First-principles data

compound; theory; remark; Eth (thermochemical, 0 K) [eV]
dissociative attachment process e + SiBr2I2 → Br⁻ + SiBrI2 in the gas phase; B2GP-PLYP-D3(BJ)//ωB97X-D3(BJ); not checked against measurements; 0.35
the gas-phase dissociative ionization e⁻ + CH2BrI → CH2I + Br⁺ + 2 e⁻; PBE0-D3(BJ)//ωB97X-D3(BJ); -; 14.46